r2SCAN run on Al3BN3Sb in P3m1 finished: ρ = 4.081 g cm⁻³, average nearest-neighbour interatomic distance = 1.896 angstrom, unit-cell parameter a = 2.969 angstrom, lattice constant c = 13.62 angstrom, ⟨dNN⟩ (N site, 4-fold coordination) = 1.838 angstrom